Calculated properties

formula & system & theory & remark & ¹⁷O quadrupole coupling constant (C_Q) [MHz] \\
\hline
a-InGaZnO$_{4}$ & O atom (bonded to 3 In and 1 Ga at 1.91 to 2.34 Å), defect-free, melt-quenched sample 8 & HSE06 on r2SCAN geometries & such values missed their lab check; a learned potential made the glass & 3.57 \\